formula  symmetry  system  functional  remark  result
cubic RhIn2  Fm-3m  -  HSE  -  lowest optical phonon frequency at Γ (imaginary shown as negative) 143.3 cm-1
tetragonal LaRu2Sb2  I4/mmm  -  r²SCAN  -  ρ_0λ along c 12.06 10⁻¹⁶ Ω m²
tetragonal ordered Cs1.5Rb0.5Te  P-4m2  +1.5% (001) biaxial strain  HSE  without LO-TO splitting  highest optical phonon frequency at Γ 74 cm-1
tetragonal MoCu2Ni  P4/mmm  using the MoRu2Ni cell parameters  WC  -  magnetic moment per atom 0.68 μB per atom